{"formula": "HF with formic acid, 235 °C, 3000 Pa", "xc": "B3LYP-D3(BJ) saddle energies with OrbMol vibrations in Eyring rates", "remark": "the pressure is the additive's, beside 1,000 Pa of HF", "helper's share of the nitride's rate": 0.97, "log10 of the selectivity for nitride": 4.46}